Relaxed structures from a DFT study of IrCp(CO)2 adsorbed on Ir(111) precovered with 5.6 CO per nm²

They can include metastable forms and reference structures, such as a clean host or a free molecule. Learned potentials proposed many of the starting structures, and made any amorphous part.

A slab (C16H5Ir151O11), relaxed in rev-vdW-DF2 with the first 100 atoms held:
183
Lattice="13.643 0 0 -6.8215 11.8152 0 0 0 32.5" pbc="T T F"
Ir 1.364 0.788 6
Ir 4.093 0.788 6
Ir 6.821 0.788 6
Ir 9.55 0.788 6
Ir 12.279 0.788 6
Ir 0 3.151 6
Ir 2.729 3.151 6
Ir 5.457 3.151 6
Ir 8.186 3.151 6
Ir 10.914 3.151 6
Ir -1.364 5.514 6
Ir 1.364 5.514 6
Ir 4.093 5.514 6
Ir 6.822 5.514 6
Ir 9.55 5.514 6
Ir -2.729 7.877 6
Ir 0 7.877 6
Ir 2.729 7.877 6
Ir 5.457 7.877 6
Ir 8.186 7.877 6
Ir -4.093 10.24 6
Ir -1.364 10.24 6
Ir 1.364 10.24 6
Ir 4.093 10.24 6
Ir 6.822 10.24 6
Ir 0 0 8.228
Ir 2.729 0 8.228
Ir 5.457 0 8.228
Ir 8.186 0 8.228
Ir 10.914 0 8.228
Ir -1.364 2.363 8.228
Ir 1.364 2.363 8.228
Ir 4.093 2.363 8.228
Ir 6.822 2.363 8.228
Ir 9.55 2.363 8.228
Ir -2.729 4.726 8.228
Ir 0 4.726 8.228
Ir 2.729 4.726 8.228
Ir 5.457 4.726 8.228
Ir 8.186 4.726 8.228
Ir -4.093 7.089 8.228
Ir -1.364 7.089 8.228
Ir 1.364 7.089 8.228
Ir 4.093 7.089 8.228
Ir 6.821 7.089 8.228
Ir -5.457 9.452 8.228
Ir -2.729 9.452 8.228
Ir 0 9.452 8.228
Ir 2.729 9.452 8.228
Ir 5.457 9.452 8.228
Ir 0 1.575 10.456
Ir 2.729 1.575 10.456
Ir 5.457 1.575 10.456
Ir 8.186 1.575 10.456
Ir 10.914 1.575 10.456
Ir -1.364 3.938 10.456
Ir 1.364 3.938 10.456
Ir 4.093 3.938 10.456
Ir 6.822 3.938 10.456
Ir 9.55 3.938 10.456
Ir -2.729 6.301 10.456
Ir 0 6.301 10.456
Ir 2.729 6.301 10.456
Ir 5.457 6.301 10.456
Ir 8.186 6.301 10.456
Ir -4.093 8.665 10.456
Ir -1.364 8.665 10.456
Ir 1.364 8.665 10.456
Ir 4.093 8.665 10.456
Ir 6.821 8.665 10.456
Ir -5.457 11.027 10.456
Ir -2.729 11.027 10.456
Ir 0 11.027 10.456
Ir 2.729 11.027 10.456
Ir 5.457 11.027 10.456
Ir 1.364 0.788 12.684
Ir 4.093 0.788 12.684
Ir 6.821 0.788 12.684
Ir 9.55 0.788 12.684
Ir 12.279 0.788 12.684
Ir 0 3.151 12.684
Ir 2.729 3.151 12.684
Ir 5.457 3.151 12.684
Ir 8.186 3.151 12.684
Ir 10.914 3.151 12.684
Ir -1.364 5.514 12.684
Ir 1.364 5.514 12.684
Ir 4.093 5.514 12.684
Ir 6.822 5.514 12.684
Ir 9.55 5.514 12.684
Ir -2.729 7.877 12.684
Ir 0 7.877 12.684
Ir 2.729 7.877 12.684
Ir 5.457 7.877 12.684
Ir 8.186 7.877 12.684
Ir -4.093 10.24 12.684
Ir -1.364 10.24 12.684
Ir 1.364 10.24 12.684
Ir 4.093 10.24 12.684
Ir 6.822 10.24 12.684
Ir 5.446 0.002 14.893
Ir 8.188 -0.001 14.888
Ir 9.53 2.345 14.869
Ir -1.359 2.376 14.903
Ir 1.371 2.353 14.893
Ir 4.091 2.355 14.895
Ir 6.837 2.369 14.931
Ir -2.714 4.735 14.913
Ir -0.012 4.737 14.903
Ir 2.731 4.735 14.893
Ir 5.47 4.725 14.906
Ir 8.188 4.717 14.883
Ir -1.366 7.079 14.894
Ir 4.081 7.096 14.917
Ir 6.817 7.094 14.908
Ir 9.541 7.097 14.903
Ir 0.002 9.447 14.884
Ir 2.729 9.43 14.914
Ir -2.74 9.468 14.894
Ir 8.172 9.461 14.913
Ir 4.097 11.799 14.889
Ir 6.823 11.799 14.913
Ir 2.738 0.008 14.952
Ir 1.373 7.095 14.966
Ir 5.469 9.462 14.954
Ir -0.004 1.601 17.041
Ir 10.898 1.588 17.021
Ir 1.354 3.924 17.027
Ir 4.121 3.94 17.044
Ir 9.574 3.9 17.04
Ir -1.389 8.663 17.027
Ir 0 11.039 17.031
Ir 2.709 11.031 17.035
Ir 5.47 1.59 17.058
Ir -0.074 6.274 17.142
Ir 5.454 6.279 17.051
Ir 8.191 6.32 17.061
Ir -4.074 8.65 17.05
Ir -2.736 6.329 17.153
Ir 8.194 1.541 17.295
Ir 2.743 1.638 17.295
Ir -1.393 3.884 17.294
Ir 6.82 3.969 17.316
Ir 2.717 6.247 17.291
Ir 6.838 8.628 17.273
Ir 1.305 8.683 17.288
Ir 4.07 8.661 17.251
Ir -5.454 11.046 17.256
Ir -2.678 11.018 17.296
Ir 5.422 11.084 17.288
C 8.386 1.3 19.114
C 2.817 1.974 19.112
C 2.652 5.949 19.11
C 6.932 8.514 19.11
C 3.994 8.665 19.098
C 1.003 8.856 19.1
C -2.369 10.913 19.115
C -5.39 11.129 19.101
C 5.238 11.439 19.093
Ir 8.641 4.949 19.224
C -0.758 5.941 19.188
C -2.24 6.259 19.247
C 6.847 3.866 19.303
C -0.692 4.459 19.279
C -2.012 3.91 19.436
H 0.215 3.942 19.603
H -2.5 7.218 19.71
H 11.471 2.902 19.823
C 10.701 5.035 19.824
H -0.095 6.512 19.852
O 2.855 2.206 20.245
O 6.249 3.407 20.211
O 2.562 5.75 20.248
O 0.78 8.941 20.234
O 5.11 11.685 20.218
O 8.533 1.134 20.25
O 6.972 8.478 20.265
O 3.934 8.674 20.252
O -2.165 10.843 20.252
O -5.346 11.201 20.254
C 8.236 5.825 20.831
H 10.685 5.081 20.931
O 8.06 6.327 21.855

A slab (C16H5Ir151O11), relaxed in rev-vdW-DF2 with the first 100 atoms held:
183
Lattice="13.643 0 0 -6.8215 11.8152 0 0 0 32.5" pbc="T T F"
Ir 1.364 0.788 6
Ir 4.093 0.788 6
Ir 6.821 0.788 6
Ir 9.55 0.788 6
Ir 12.279 0.788 6
Ir 0 3.151 6
Ir 2.729 3.151 6
Ir 5.457 3.151 6
Ir 8.186 3.151 6
Ir 10.914 3.151 6
Ir -1.364 5.514 6
Ir 1.364 5.514 6
Ir 4.093 5.514 6
Ir 6.822 5.514 6
Ir 9.55 5.514 6
Ir -2.729 7.877 6
Ir 0 7.877 6
Ir 2.729 7.877 6
Ir 5.457 7.877 6
Ir 8.186 7.877 6
Ir -4.093 10.24 6
Ir -1.364 10.24 6
Ir 1.364 10.24 6
Ir 4.093 10.24 6
Ir 6.822 10.24 6
Ir 0 0 8.228
Ir 2.729 0 8.228
Ir 5.457 0 8.228
Ir 8.186 0 8.228
Ir 10.914 0 8.228
Ir -1.364 2.363 8.228
Ir 1.364 2.363 8.228
Ir 4.093 2.363 8.228
Ir 6.822 2.363 8.228
Ir 9.55 2.363 8.228
Ir -2.729 4.726 8.228
Ir 0 4.726 8.228
Ir 2.729 4.726 8.228
Ir 5.457 4.726 8.228
Ir 8.186 4.726 8.228
Ir -4.093 7.089 8.228
Ir -1.364 7.089 8.228
Ir 1.364 7.089 8.228
Ir 4.093 7.089 8.228
Ir 6.821 7.089 8.228
Ir -5.457 9.452 8.228
Ir -2.729 9.452 8.228
Ir 0 9.452 8.228
Ir 2.729 9.452 8.228
Ir 5.457 9.452 8.228
Ir 0 1.575 10.456
Ir 2.729 1.575 10.456
Ir 5.457 1.575 10.456
Ir 8.186 1.575 10.456
Ir 10.914 1.575 10.456
Ir -1.364 3.938 10.456
Ir 1.364 3.938 10.456
Ir 4.093 3.938 10.456
Ir 6.822 3.938 10.456
Ir 9.55 3.938 10.456
Ir -2.729 6.301 10.456
Ir 0 6.301 10.456
Ir 2.729 6.301 10.456
Ir 5.457 6.301 10.456
Ir 8.186 6.301 10.456
Ir -4.093 8.665 10.456
Ir -1.364 8.665 10.456
Ir 1.364 8.665 10.456
Ir 4.093 8.665 10.456
Ir 6.821 8.665 10.456
Ir -5.457 11.027 10.456
Ir -2.729 11.027 10.456
Ir 0 11.027 10.456
Ir 2.729 11.027 10.456
Ir 5.457 11.027 10.456
Ir 1.364 0.788 12.684
Ir 4.093 0.788 12.684
Ir 6.821 0.788 12.684
Ir 9.55 0.788 12.684
Ir 12.279 0.788 12.684
Ir 0 3.151 12.684
Ir 2.729 3.151 12.684
Ir 5.457 3.151 12.684
Ir 8.186 3.151 12.684
Ir 10.914 3.151 12.684
Ir -1.364 5.514 12.684
Ir 1.364 5.514 12.684
Ir 4.093 5.514 12.684
Ir 6.822 5.514 12.684
Ir 9.55 5.514 12.684
Ir -2.729 7.877 12.684
Ir 0 7.877 12.684
Ir 2.729 7.877 12.684
Ir 5.457 7.877 12.684
Ir 8.186 7.877 12.684
Ir -4.093 10.24 12.684
Ir -1.364 10.24 12.684
Ir 1.364 10.24 12.684
Ir 4.093 10.24 12.684
Ir 6.822 10.24 12.684
Ir 2.731 0.015 14.931
Ir 9.537 2.344 14.874
Ir -1.353 2.368 14.928
Ir 1.358 2.361 14.898
Ir 4.096 2.356 14.892
Ir 6.838 2.368 14.931
Ir -2.713 4.733 14.919
Ir -0.01 4.727 14.912
Ir 2.724 4.726 14.896
Ir 5.469 4.725 14.907
Ir 8.187 4.715 14.883
Ir -1.364 7.077 14.89
Ir 4.079 7.088 14.913
Ir 6.816 7.101 14.914
Ir 9.541 7.088 14.895
Ir 0.006 9.447 14.884
Ir 2.732 9.429 14.919
Ir 5.461 9.45 14.938
Ir -2.732 9.466 14.883
Ir 8.17 9.464 14.892
Ir -1.382 11.814 14.898
Ir 1.368 11.814 14.891
Ir 4.1 11.806 14.893
Ir 6.816 11.813 14.921
Ir 1.374 7.094 14.966
Ir 10.884 1.582 17.033
Ir 1.371 3.929 17.032
Ir 4.117 3.936 17.046
Ir 9.566 3.903 17.048
Ir -4.084 8.666 17.035
Ir -1.381 8.672 17.022
Ir -0.009 11.031 17.035
Ir 2.705 11.03 17.041
Ir 5.47 1.577 17.056
Ir -2.742 6.34 17.136
Ir -0.08 6.29 17.14
Ir 5.458 6.28 17.053
Ir 8.184 6.329 17.056
Ir -5.442 11.02 17.063
Ir 4.078 8.639 17.248
Ir 8.191 1.537 17.301
Ir 0.006 1.578 17.278
Ir 2.769 1.6 17.286
Ir -1.414 3.925 17.286
Ir 6.813 3.966 17.314
Ir 2.714 6.238 17.292
Ir 1.312 8.687 17.295
Ir 6.866 8.659 17.283
Ir -2.716 11.006 17.307
Ir 5.423 11.052 17.267
C 8.375 1.312 19.122
C 0.102 1.571 19.113
C 3.025 1.825 19.105
C 2.601 5.898 19.102
C 4.122 8.455 19.088
C 7.15 8.813 19.101
C 1.088 8.872 19.115
C -2.63 10.778 19.136
C 5.102 11.188 19.084
Ir 8.606 4.982 19.219
C -0.803 6.02 19.185
C -2.286 6.329 19.235
C 6.819 3.875 19.295
C -0.729 4.544 19.284
C -2.043 3.985 19.438
H 0.186 4.055 19.622
H -2.559 7.291 19.684
H 11.442 2.981 19.837
C 10.66 5.105 19.817
H -0.142 6.599 19.843
O 3.206 1.97 20.238
O 6.231 3.422 20.212
O 2.474 5.665 20.23
O 4.154 8.321 20.236
O 7.337 8.962 20.233
O 4.869 11.283 20.213
O 8.515 1.16 20.261
O 0.159 1.584 20.27
O 0.925 8.967 20.258
O -2.576 10.61 20.279
C 8.13 5.922 20.766
H 10.636 5.157 20.924
O 7.869 6.489 21.738

A slab (C16H5Ir151O11), relaxed in rev-vdW-DF2 with the first 100 atoms held:
183
Lattice="13.643 0 0 -6.8215 11.8152 0 0 0 32.5" pbc="T T F"
Ir 1.364 0.788 6
Ir 4.093 0.788 6
Ir 6.821 0.788 6
Ir 9.55 0.788 6
Ir 12.279 0.788 6
Ir 0 3.151 6
Ir 2.729 3.151 6
Ir 5.457 3.151 6
Ir 8.186 3.151 6
Ir 10.914 3.151 6
Ir -1.364 5.514 6
Ir 1.364 5.514 6
Ir 4.093 5.514 6
Ir 6.822 5.514 6
Ir 9.55 5.514 6
Ir -2.729 7.877 6
Ir 0 7.877 6
Ir 2.729 7.877 6
Ir 5.457 7.877 6
Ir 8.186 7.877 6
Ir -4.093 10.24 6
Ir -1.364 10.24 6
Ir 1.364 10.24 6
Ir 4.093 10.24 6
Ir 6.822 10.24 6
Ir 0 0 8.228
Ir 2.729 0 8.228
Ir 5.457 0 8.228
Ir 8.186 0 8.228
Ir 10.914 0 8.228
Ir -1.364 2.363 8.228
Ir 1.364 2.363 8.228
Ir 4.093 2.363 8.228
Ir 6.822 2.363 8.228
Ir 9.55 2.363 8.228
Ir -2.729 4.726 8.228
Ir 0 4.726 8.228
Ir 2.729 4.726 8.228
Ir 5.457 4.726 8.228
Ir 8.186 4.726 8.228
Ir -4.093 7.089 8.228
Ir -1.364 7.089 8.228
Ir 1.364 7.089 8.228
Ir 4.093 7.089 8.228
Ir 6.821 7.089 8.228
Ir -5.457 9.452 8.228
Ir -2.729 9.452 8.228
Ir 0 9.452 8.228
Ir 2.729 9.452 8.228
Ir 5.457 9.452 8.228
Ir 0 1.575 10.456
Ir 2.729 1.575 10.456
Ir 5.457 1.575 10.456
Ir 8.186 1.575 10.456
Ir 10.914 1.575 10.456
Ir -1.364 3.938 10.456
Ir 1.364 3.938 10.456
Ir 4.093 3.938 10.456
Ir 6.822 3.938 10.456
Ir 9.55 3.938 10.456
Ir -2.729 6.301 10.456
Ir 0 6.301 10.456
Ir 2.729 6.301 10.456
Ir 5.457 6.301 10.456
Ir 8.186 6.301 10.456
Ir -4.093 8.665 10.456
Ir -1.364 8.665 10.456
Ir 1.364 8.665 10.456
Ir 4.093 8.665 10.456
Ir 6.821 8.665 10.456
Ir -5.457 11.027 10.456
Ir -2.729 11.027 10.456
Ir 0 11.027 10.456
Ir 2.729 11.027 10.456
Ir 5.457 11.027 10.456
Ir 1.364 0.788 12.684
Ir 4.093 0.788 12.684
Ir 6.821 0.788 12.684
Ir 9.55 0.788 12.684
Ir 12.279 0.788 12.684
Ir 0 3.151 12.684
Ir 2.729 3.151 12.684
Ir 5.457 3.151 12.684
Ir 8.186 3.151 12.684
Ir 10.914 3.151 12.684
Ir -1.364 5.514 12.684
Ir 1.364 5.514 12.684
Ir 4.093 5.514 12.684
Ir 6.822 5.514 12.684
Ir 9.55 5.514 12.684
Ir -2.729 7.877 12.684
Ir 0 7.877 12.684
Ir 2.729 7.877 12.684
Ir 5.457 7.877 12.684
Ir 8.186 7.877 12.684
Ir -4.093 10.24 12.684
Ir -1.364 10.24 12.684
Ir 1.364 10.24 12.684
Ir 4.093 10.24 12.684
Ir 6.822 10.24 12.684
Ir 5.446 0.005 14.891
Ir 8.186 0 14.888
Ir 9.529 2.345 14.865
Ir -1.356 2.377 14.905
Ir 1.374 2.354 14.891
Ir 4.093 2.363 14.905
Ir 6.837 2.37 14.935
Ir -2.713 4.734 14.918
Ir -0.008 4.736 14.902
Ir 2.741 4.735 14.901
Ir 5.468 4.728 14.924
Ir 8.184 4.719 14.887
Ir -1.366 7.078 14.894
Ir 4.08 7.091 14.94
Ir 6.807 7.081 14.912
Ir 9.545 7.09 14.901
Ir 0.001 9.446 14.887
Ir 2.727 9.43 14.91
Ir -2.735 9.469 14.888
Ir 5.456 9.467 14.929
Ir 8.175 9.46 14.893
Ir -6.816 11.806 14.909
Ir 4.098 11.801 14.883
Ir 2.737 0.003 14.955
Ir 1.369 7.097 14.958
Ir 0.003 1.596 17.041
Ir 10.903 1.59 17.02
Ir 1.361 3.915 17.031
Ir 9.588 3.884 17.038
Ir -4.088 8.651 17.05
Ir -1.392 8.665 17.029
Ir -0.006 11.035 17.03
Ir 2.718 11.029 17.028
Ir 5.469 1.587 17.064
Ir 4.11 3.919 17.058
Ir -0.075 6.28 17.134
Ir 8.183 6.359 17.059
Ir 6.841 8.658 17.054
Ir -2.742 6.329 17.168
Ir 8.2 1.532 17.293
Ir 2.731 1.617 17.301
Ir -1.385 3.884 17.302
Ir 6.853 3.941 17.315
Ir 2.693 6.253 17.269
Ir 5.473 6.301 17.267
Ir 1.307 8.69 17.285
Ir 4.085 8.699 17.266
Ir -5.466 11.005 17.276
Ir -2.684 11.018 17.297
Ir 5.436 11.078 17.29
C 8.422 1.238 19.102
C 2.712 1.843 19.132
C 2.496 6.004 19.086
C 5.439 6.301 19.11
C 4.034 8.844 19.106
C 1.015 8.877 19.098
C -5.45 10.783 19.111
C -2.386 10.915 19.118
C 5.303 11.524 19.08
Ir 8.706 5.012 19.193
C -0.724 5.954 19.184
C 6.994 3.822 19.304
C -0.66 4.472 19.276
C -2.2 6.276 19.257
C -1.98 3.926 19.443
H 0.248 3.954 19.599
H -2.456 7.237 19.719
H 11.501 2.921 19.838
C -2.901 5.056 19.828
H -0.061 6.526 19.845
O 12.039 0.023 20.192
O 8.591 1.033 20.229
O 6.471 3.314 20.233
O 2.335 5.843 20.223
O 0.797 8.975 20.232
O 2.682 1.989 20.28
O 5.377 6.3 20.265
O 3.986 8.953 20.257
O -5.434 10.638 20.259
O -2.194 10.85 20.257
C 8.307 6.173 20.609
H 10.685 5.095 20.934
O 8.148 6.98 21.421

A slab (C16H5Ir151O11), relaxed in rev-vdW-DF2 with the first 100 atoms held:
183
Lattice="13.643 0 0 -6.8215 11.8152 0 0 0 32.5" pbc="T T F"
Ir 1.364 0.788 6
Ir 4.093 0.788 6
Ir 6.821 0.788 6
Ir 9.55 0.788 6
Ir 12.279 0.788 6
Ir 0 3.151 6
Ir 2.729 3.151 6
Ir 5.457 3.151 6
Ir 8.186 3.151 6
Ir 10.914 3.151 6
Ir -1.364 5.514 6
Ir 1.364 5.514 6
Ir 4.093 5.514 6
Ir 6.822 5.514 6
Ir 9.55 5.514 6
Ir -2.729 7.877 6
Ir 0 7.877 6
Ir 2.729 7.877 6
Ir 5.457 7.877 6
Ir 8.186 7.877 6
Ir -4.093 10.24 6
Ir -1.364 10.24 6
Ir 1.364 10.24 6
Ir 4.093 10.24 6
Ir 6.822 10.24 6
Ir 0 0 8.228
Ir 2.729 0 8.228
Ir 5.457 0 8.228
Ir 8.186 0 8.228
Ir 10.914 0 8.228
Ir -1.364 2.363 8.228
Ir 1.364 2.363 8.228
Ir 4.093 2.363 8.228
Ir 6.822 2.363 8.228
Ir 9.55 2.363 8.228
Ir -2.729 4.726 8.228
Ir 0 4.726 8.228
Ir 2.729 4.726 8.228
Ir 5.457 4.726 8.228
Ir 8.186 4.726 8.228
Ir -4.093 7.089 8.228
Ir -1.364 7.089 8.228
Ir 1.364 7.089 8.228
Ir 4.093 7.089 8.228
Ir 6.821 7.089 8.228
Ir -5.457 9.452 8.228
Ir -2.729 9.452 8.228
Ir 0 9.452 8.228
Ir 2.729 9.452 8.228
Ir 5.457 9.452 8.228
Ir 0 1.575 10.456
Ir 2.729 1.575 10.456
Ir 5.457 1.575 10.456
Ir 8.186 1.575 10.456
Ir 10.914 1.575 10.456
Ir -1.364 3.938 10.456
Ir 1.364 3.938 10.456
Ir 4.093 3.938 10.456
Ir 6.822 3.938 10.456
Ir 9.55 3.938 10.456
Ir -2.729 6.301 10.456
Ir 0 6.301 10.456
Ir 2.729 6.301 10.456
Ir 5.457 6.301 10.456
Ir 8.186 6.301 10.456
Ir -4.093 8.665 10.456
Ir -1.364 8.665 10.456
Ir 1.364 8.665 10.456
Ir 4.093 8.665 10.456
Ir 6.821 8.665 10.456
Ir -5.457 11.027 10.456
Ir -2.729 11.027 10.456
Ir 0 11.027 10.456
Ir 2.729 11.027 10.456
Ir 5.457 11.027 10.456
Ir 1.364 0.788 12.684
Ir 4.093 0.788 12.684
Ir 6.821 0.788 12.684
Ir 9.55 0.788 12.684
Ir 12.279 0.788 12.684
Ir 0 3.151 12.684
Ir 2.729 3.151 12.684
Ir 5.457 3.151 12.684
Ir 8.186 3.151 12.684
Ir 10.914 3.151 12.684
Ir -1.364 5.514 12.684
Ir 1.364 5.514 12.684
Ir 4.093 5.514 12.684
Ir 6.822 5.514 12.684
Ir 9.55 5.514 12.684
Ir -2.729 7.877 12.684
Ir 0 7.877 12.684
Ir 2.729 7.877 12.684
Ir 5.457 7.877 12.684
Ir 8.186 7.877 12.684
Ir -4.093 10.24 12.684
Ir -1.364 10.24 12.684
Ir 1.364 10.24 12.684
Ir 4.093 10.24 12.684
Ir 6.822 10.24 12.684
Ir 2.734 0.014 14.933
Ir 5.448 0.002 14.903
Ir 8.186 0.006 14.892
Ir 1.363 2.361 14.889
Ir 4.081 2.353 14.901
Ir 6.835 2.371 14.924
Ir 9.531 2.359 14.906
Ir 12.274 2.369 14.893
Ir -2.719 4.726 14.926
Ir -0.018 4.726 14.903
Ir 2.727 4.733 14.892
Ir 5.462 4.722 14.896
Ir 8.179 4.714 14.905
Ir -4.087 7.084 14.898
Ir -1.375 7.074 14.91
Ir 1.374 7.092 14.929
Ir 4.077 7.087 14.905
Ir 6.821 7.096 14.895
Ir 0.008 9.442 14.9
Ir 2.723 9.439 14.904
Ir 8.168 9.448 14.906
Ir -2.73 9.462 14.909
Ir 5.467 9.457 14.929
Ir 4.097 11.808 14.898
Ir 6.812 11.802 14.901
Ir -0.006 1.57 17.042
Ir 10.912 1.576 17.045
Ir 4.097 3.934 17.042
Ir 1.361 3.95 17.041
Ir 5.46 6.305 17.045
Ir 8.185 6.299 17.046
Ir -0.005 11.025 17.042
Ir 2.729 11.025 17.047
Ir 5.447 1.573 17.055
Ir 9.543 3.929 17.061
Ir -0.005 6.296 17.067
Ir -4.08 8.678 17.055
Ir -1.373 8.669 17.058
Ir 4.091 8.662 17.064
Ir -5.456 11.025 17.061
Ir -2.716 11.02 17.186
Ir 2.715 1.599 17.294
Ir 8.194 1.554 17.306
Ir -1.35 3.917 17.298
Ir 6.813 3.963 17.303
Ir -2.741 6.323 17.306
Ir 2.743 6.279 17.3
Ir 6.835 8.646 17.303
Ir 1.36 8.684 17.301
Ir 5.448 11.052 17.305
C 8.222 1.345 19.134
C 2.464 1.854 19.099
C -1.209 3.71 19.126
C 6.715 4.105 19.138
C 2.857 6.064 19.129
C -2.905 6.275 19.134
C 6.934 8.479 19.13
C 1.367 8.761 19.134
C 5.374 11.2 19.139
H 4.366 0.395 19.481
C -2.573 11.12 19.477
H -0.416 10.586 19.91
C -1.467 10.333 20.028
H -4.781 10.884 19.98
C -3.764 10.506 20.081
O 2.292 2.013 20.237
O 8.215 1.189 20.283
O -1.115 3.572 20.271
O 6.649 4.195 20.291
O 2.927 5.919 20.275
O -3.018 6.211 20.288
O 7.011 8.382 20.285
O 1.369 8.808 20.295
O 5.34 11.296 20.293
C -1.971 9.169 20.664
C -3.408 9.275 20.691
H -1.384 8.345 21.062
H -4.095 8.541 21.103
Ir -2.536 10.938 21.949
C -1.139 11.386 23.107
C -3.786 11.662 23.137
O -0.264 11.633 23.814
O 2.246 0.273 23.859

A slab (C16H5Ir151O11), relaxed in rev-vdW-DF2 with the first 100 atoms held:
183
Lattice="13.643 0 0 -6.8215 11.8152 0 0 0 35" pbc="T T F"
Ir 1.364 0.788 6
Ir 4.093 0.788 6
Ir 6.821 0.788 6
Ir 9.55 0.788 6
Ir 12.279 0.788 6
Ir 0 3.151 6
Ir 2.729 3.151 6
Ir 5.457 3.151 6
Ir 8.186 3.151 6
Ir 10.914 3.151 6
Ir -1.364 5.514 6
Ir 1.364 5.514 6
Ir 4.093 5.514 6
Ir 6.822 5.514 6
Ir 9.55 5.514 6
Ir -2.729 7.877 6
Ir 0 7.877 6
Ir 2.729 7.877 6
Ir 5.457 7.877 6
Ir 8.186 7.877 6
Ir -4.093 10.24 6
Ir -1.364 10.24 6
Ir 1.364 10.24 6
Ir 4.093 10.24 6
Ir 6.822 10.24 6
Ir 0 0 8.228
Ir 2.729 0 8.228
Ir 5.457 0 8.228
Ir 8.186 0 8.228
Ir 10.914 0 8.228
Ir -1.364 2.363 8.228
Ir 1.364 2.363 8.228
Ir 4.093 2.363 8.228
Ir 6.822 2.363 8.228
Ir 9.55 2.363 8.228
Ir -2.729 4.726 8.228
Ir 0 4.726 8.228
Ir 2.729 4.726 8.228
Ir 5.457 4.726 8.228
Ir 8.186 4.726 8.228
Ir -4.093 7.089 8.228
Ir -1.364 7.089 8.228
Ir 1.364 7.089 8.228
Ir 4.093 7.089 8.228
Ir 6.821 7.089 8.228
Ir -5.457 9.452 8.228
Ir -2.729 9.452 8.228
Ir 0 9.452 8.228
Ir 2.729 9.452 8.228
Ir 5.457 9.452 8.228
Ir 0 1.575 10.456
Ir 2.729 1.575 10.456
Ir 5.457 1.575 10.456
Ir 8.186 1.575 10.456
Ir 10.914 1.575 10.456
Ir -1.364 3.938 10.456
Ir 1.364 3.938 10.456
Ir 4.093 3.938 10.456
Ir 6.822 3.938 10.456
Ir 9.55 3.938 10.456
Ir -2.729 6.301 10.456
Ir 0 6.301 10.456
Ir 2.729 6.301 10.456
Ir 5.457 6.301 10.456
Ir 8.186 6.301 10.456
Ir -4.093 8.665 10.456
Ir -1.364 8.665 10.456
Ir 1.364 8.665 10.456
Ir 4.093 8.665 10.456
Ir 6.821 8.665 10.456
Ir -5.457 11.027 10.456
Ir -2.729 11.027 10.456
Ir 0 11.027 10.456
Ir 2.729 11.027 10.456
Ir 5.457 11.027 10.456
Ir 1.364 0.788 12.684
Ir 4.093 0.788 12.684
Ir 6.821 0.788 12.684
Ir 9.55 0.788 12.684
Ir 12.279 0.788 12.684
Ir 0 3.151 12.684
Ir 2.729 3.151 12.684
Ir 5.457 3.151 12.684
Ir 8.186 3.151 12.684
Ir 10.914 3.151 12.684
Ir -1.364 5.514 12.684
Ir 1.364 5.514 12.684
Ir 4.093 5.514 12.684
Ir 6.822 5.514 12.684
Ir 9.55 5.514 12.684
Ir -2.729 7.877 12.684
Ir 0 7.877 12.684
Ir 2.729 7.877 12.684
Ir 5.457 7.877 12.684
Ir 8.186 7.877 12.684
Ir -4.093 10.24 12.684
Ir -1.364 10.24 12.684
Ir 1.364 10.24 12.684
Ir 4.093 10.24 12.684
Ir 6.822 10.24 12.684
Ir 2.722 0.015 14.905
Ir 5.459 0.006 14.887
Ir 8.188 0.006 14.894
Ir -1.365 2.37 14.898
Ir 1.373 2.358 14.902
Ir 4.083 2.357 14.904
Ir 6.837 2.371 14.931
Ir 9.536 2.362 14.904
Ir -2.718 4.728 14.93
Ir -0.017 4.726 14.912
Ir 2.727 4.734 14.898
Ir 5.461 4.721 14.9
Ir 8.18 4.715 14.907
Ir -4.089 7.081 14.898
Ir -1.369 7.073 14.906
Ir 1.374 7.092 14.932
Ir 4.077 7.087 14.909
Ir 6.819 7.095 14.898
Ir -2.731 9.448 14.889
Ir 0.011 9.443 14.9
Ir 2.721 9.44 14.907
Ir 8.164 9.446 14.907
Ir 5.465 9.458 14.932
Ir 4.095 11.809 14.9
Ir 6.809 11.803 14.903
Ir 0.006 1.572 17.049
Ir 10.914 1.579 17.047
Ir 4.088 3.93 17.048
Ir 5.459 6.305 17.049
Ir 8.186 6.3 17.049
Ir 2.729 11.025 17.05
Ir 5.444 1.55 17.063
Ir 1.371 3.934 17.053
Ir 9.546 3.936 17.065
Ir -0.005 6.298 17.069
Ir -4.076 8.692 17.053
Ir -1.383 8.69 17.058
Ir 4.087 8.663 17.068
Ir -5.443 11.027 17.063
Ir -2.721 11.02 17.063
Ir -0.026 11.034 17.053
Ir 2.733 1.57 17.32
Ir 8.193 1.555 17.3
Ir -1.351 3.922 17.307
Ir 6.811 3.962 17.3
Ir -2.738 6.335 17.304
Ir 2.738 6.284 17.301
Ir 6.838 8.649 17.297
Ir 1.349 8.692 17.297
Ir 5.448 11.053 17.306
C 8.31 1.399 19.134
C -1.274 3.732 19.136
C 6.704 4.104 19.136
C 2.827 6.112 19.136
C -2.841 6.457 19.141
C 6.918 8.497 19.135
C 1.249 8.835 19.135
C 5.375 11.24 19.138
C 2.712 1.559 19.157
O 8.385 1.3 20.285
O 2.693 1.549 20.316
O -1.231 3.597 20.287
O 6.633 4.194 20.288
O 2.88 5.998 20.286
O -2.908 6.533 20.293
O 6.965 8.403 20.287
O 1.183 8.927 20.286
O 5.335 11.378 20.288
H 0.146 1.486 21.681
C 0.265 1.746 22.729
H 2.401 1.222 23.141
H 11.864 2.512 23.276
C 1.45 1.605 23.498
O 4.484 10.197 23.461
C -0.763 2.28 23.583
C 5.314 10.909 23.836
Ir 13.472 0.255 24.417
C 1.148 2.031 24.84
C -0.206 2.499 24.879
C 7.272 10.781 25.602
H 1.85 2.049 25.67
H -0.72 2.916 25.74
O 7.678 9.985 26.339
